Calculated properties

Crystal & Symmetry & Functional & Volume [Å^3/atom] \\
\hline
AlSbO3 & P6322 & r²SCAN+rVV10 & 13.9 \\
Ni$_{12}$MnSi$_{12}$ & Pmmm, orthorhombic & r2SCAN meta-GGA & 12.1 \\
NaZr3Pd2N & Fd-3m & DFT (PBEsol) & 16.3 \\
Mg$_{2}$GeTe$_{4}$ & Pnma, orthorhombic & r²SCAN+rVV10 & 30.2 \\
Y$_{6}$PbGe$_{2}$S$_{14}$ & P3, trigonal & r2SCAN meta-GGA & 21.9 \\
PtRuP8F24 & Cmm2 & HSE06+D3 & 16.5 \\
SnCd$_{8}$Mg$_{7}$Si$_{16}$P$_{32}$ & P$\bar{4}$, tetragonal & r²SCANh & 21.1 \\
Au$_{2}$Co$_{3}$Ta$_{4}$ & I4/mmm, tetragonal & r2SCAN meta-GGA & 15.5 \\